Computed values

Formula  Symmetry  Functional  Atomic volume [Å³/atom]
ScNb2O6  P-1  MACE-MPA-0 (machine-learned potential)  12.3